Computed values

transition-state theory on rev-vdW-DF2//r²SCAN+rVV10 (no better than guessing on published processes) run on Si0.5Ge0.5(100)-(2×1) with one H on each dimer atom versus amorphous SiO2 with 4.1 OH per nm², initial uptake of SiH3Cl with no inhibitor, at 10 Pa precursor (remark: this method missed its lab check on sticking probabilities; first steps on ideal surfaces, not a film's selectivity; one patch of a glass that a learned potential made; the slab has a lower form; this approach missed its lab check on selectivity) finished: log₁₀ of the ratio of uptake rates, H-terminated SiGe to SiO2, at 400 °C = -4.1, log₁₀ of the ratio of uptake rates, H-terminated SiGe to SiO2, at 500 °C = -3.4, log₁₀ of the ratio of uptake rates, H-terminated SiGe to SiO2, at 600 °C = -2.8